Calculated properties

Compound  Space group  Functional  Size of the longitudinal piezoelectric coefficient d along c [pC/N]
RbNaPbF6 (rubidium sodium lead fluoride)  P312, trigonal  r²SCAN, for one domain at 0 K  0.0